Computed values

MgZnO2 (Pmc21), Na dopant on a Zn site, an ordered alloy by hybrid DFT (HSE06) (remark: the host's gap may be too narrow; not checked against measurements) → transition level above valence band (0/-1) 0.61 eV, transition level below conduction band (0/-1) 3.25 eV
an extra Ru atom in amorphous La2O3, mean over cells' lowest sites by DD-PBE0 on r2SCAN geometries (remark: not checked against measurements; a learned potential made the glass; charge or spin leaves the guest in some cells) → transition level above valence band (+1/0) 3.80 eV
quartz (SiO2) (P3221), missing Si atom complexed with a Zr dopant on a Si site, net spin 0 μB at charge 0 and 1 μB at charge -1 by DD-r2SCAN → transition level above valence band (0/-1) 3.88 eV, transition level below conduction band (0/-1) 6.70 eV
sapphire (Al2O3), Fe interstitial defect, in its lowest form at each charge by hybrid DFT (HSE06) (remark: the spin is unsure; not checked against measurements) → transition level above valence band (+2/+1) 4.67 eV, pressure coefficient of the transition level's height above the valence band (+2/+1) 11 meV/GPa, pressure coefficient of the transition level's depth below the conduction band (+2/+1) 40 meV/GPa
cubic AlAs, Al-on-As antisite, net spin 2 μB at charge 0 and 1 μB at charge -1 by HISS (remark: this method missed its lab check) → transition level above valence band (0/-1) 1.37 eV, transition level below conduction band (0/-1) 1.00 eV
4H-SiC, vanadium dopant on a Si site complexed with a Be dopant on a Si site, in its lowest form at each charge by hybrid DFT (HSE06) (remark: not checked against measurements) → transition level above valence band (-1/-2) 1.98 eV, pressure coefficient of the transition level's height above the valence band (-1/-2) 13 meV/GPa, pressure coefficient of the transition level's depth below the conduction band (-1/-2) -11 meV/GPa
hafnon (HfSiO4), Fe dopant on a Si site by DD-RSH-CAM (remark: less sure for a partly filled d or f shell; this method missed its lab check) → transition level above valence band (+2/+1) 1.02 eV, transition level below conduction band (+2/+1) 7.87 eV, transition level above valence band (+1/-1) 1.77 eV, transition level below conduction band (+1/-1) 7.12 eV, transition level above valence band (-1/-2) 6.60 eV, transition level below conduction band (-1/-2) 2.30 eV
an extra Ga atom in amorphous LaAlO3, mean over cells' lowest sites by HSE06 on r2SCAN geometries (remark: not checked against measurements; a learned potential made the glass) → transition level above valence band (+3/+1) 3.15 eV